First-principles data

rubidium nickel oxide (Rb<sub>4</sub>NiO<sub>4</sub>) [C2/m, No. 12], (010) surface, 12.7 Å thick layer | r2SCAN meta-GGA | average nearest-neighbor distance ⟨d<sub>NN</sub>⟩ 2.213 Å | film thickness t from the outermost nuclear positions 11.73 Å | smallest interatomic separation 1.775 Å
Fe<sub>4</sub>Co<sub>3</sub>Pd intermetallic [I4/mmm, No. 139], (100) surface, 5.8 Å thick layer | DFT (PBEsol) | average nearest-neighbor distance ⟨d<sub>NN</sub>⟩ 2.392 Å | film thickness t from the outermost nuclear positions 4.161 Å | smallest interatomic separation 2.304 Å